Simulation summary

Si2CGe (P3m1), neutral Si-on-C antisite, 36-atom cell, from the pure elements by PBEsol → ΔEf -0.6 eV
Li2GaAlO4(010) surface (C2/m), 5.7 Å thick film by PBEsol → average distance from each atom to its closest neighbor 1.866 Å, slab thickness between the outermost nuclei 4.598 Å, closest atom–atom distance 1.755 Å
CuPt-type In0.5Ga0.5P(11-20) surface, 6.0 Å thick film by GLLB-SC → calculated band gap 1.3 eV [experimental value: bulk In0.5Ga0.5P (CuPt-ordered, R3m): band gap = 1.85 eV (298 K, ordered alloy, smallest gap observed)]
Li2CdMn3O8 (R-3m) by PBE → cell parameter a 5.795 Å, c lattice constant 16.57 Å
ε-Fe(11-20) surface, 6.1 Å thick film by PW91 (remark: doubtful) → work function φ 4.5 eV [experimental value: Fe (Im-3m): work function = 4.81 eV]
Li2Cu2SeTe (P4mm), neutral Te vacancy, 24-atom cell, from the pure elements by PET-OMAD-S (machine-learned potential) → ΔEf 2.3 eV
ordered Cs0.5Li0.5Br(100) surface (P4/nmm), 7.8 Å thick film by HSE06@PBE → valence band maximum below the vacuum level 6.7 eV
SrHfNi2Bi2 (R3m) by SevenNet-l3i5 (machine-learned potential) → formation energy from the elements -0.4 eV/atom
Ge2BiSbTe5(010) surface (Cm), 12.3 Å thick film by PBEsol → valence band maximum below the vacuum level 4.5 eV
ferroelectric NaNO2(010) surface, 10.8 Å thick film by PBE → calculated band gap 2.0 eV [experimental value: bulk NaNO2 (Imm2): optical gap = 3.14 eV (293 K)]
Ti6AlTlN2 (Fm-3m) by PBE → bulk modulus K 160 GPa
ZnNiTe2 (P-3m1), (10-10) surface, 14.6 Å film by r2SCAN → work function φ 4.9 eV